[r2SCAN + T-matrix and Boltzmann transport] 3C-silicon carbide, Fe_C, defect charge +2, 2S = 2, off-center Fe (vacancy-interstitial-like geometry), n_def = 1×10²⁰ cm⁻³, phonon-carrier scattering not included (remark: this method missed its lab check on dopants that give free carriers; the defect's scattering is probably a little low; leaves out scattering by the defect's spin or reorientation; may not be converged in the phonon mesh): κ_lat at 300 K with the defect modeled as a pure force-constant perturbation = 247 W/(m·K)